First-principles data

crystal  system  method  remark  result
Ru(acac)3 adsorbed on Ru(10-15) precovered with 1.2 acac per nm²  1.69 nm² cell, acac: acetylacetonate  rev-vdW-DF2  this method missed its lab check on clean surfaces  adsorption energy E_ads (negative = bound) -4.58 eV; ΔΔE_ads vs. clean surface (positive = weaker binding) 1.02 eV
amorphous oxide of In and Zn in the atomic ratio 5:1  In atom (bonded to 5 O; 2.61 Å from the defect) at interstitial H (charge +1; as a hydroxyl; nearest metals In at 2.6 Å, In at 2.6 Å, In at 2.6 Å, In at 2.8 Å and In at 3.4 Å)  HSE06 on r2SCAN geometries  such values missed their lab check, which had only other elements; a learned potential made the glass  C_Q (e²qQ/h) of ¹¹⁵In 180 MHz